W(110) surface carrying 4.7 adsorbed nitrogen atoms per nm², with no termination before adsorption, 0.85 nm² slab cell by r2SCAN+rVV10 (remark: from a provisional projection) => mean N-W ICOHP (added N bonded to 3 W) -5.52 eV, mean N-W bond order ICOBI (added N bonded to 3 W) 0.77